the study of adsorption in HSE06+D4 (starting from r2SCAN's structures) predicts that a (211)-oriented surface of cubic perovskite LaAlO3 has a fluorine adsorption energy E_ads at the HSE06-D4 level of 0.229 eV.